{"compound": "CH3CH2CH3* on Al-terminated θ-CuAl2(001)", "method": "r2SCAN+rVV10//rev-vdW-DF2", "remark": "the same calculation in rev-vdW-DF2 missed its lab check on binding energies", "harmonic Gibbs free energy of adsorption at 10 Pa and 200 °C [eV]": 0.79, "harmonic Gibbs free energy of adsorption at 10 Pa and 300 °C [eV]": 1.00, "harmonic Gibbs free energy of adsorption at 10 Pa and 400 °C [eV]": 1.21}
{"compound": "the reaction NbF2* → NbF* + F* on Si-terminated NbSi2(10-12)", "method": "RPBE//rev-vdW-DF2", "remark": "the surface itself rearranges; the saddle has no imaginary mode on a rigid slab", "E_a from the adsorbed reactant [eV]": 0.39}